Calculated properties

With r2SCAN, we obtain for a (101)-oriented surface of Sc-Nb-Os-Al compound ScNb<sub>2</sub>Os<sub>4</sub>Al (P4/mmm, tetragonal) a surface energy per unit area of 3.27 J/m2.
Calculations on Cr2GeC MAX phase (P63/mmc) with r2SCAN yield a mean atomic volume of 11.9 Å^3/atom.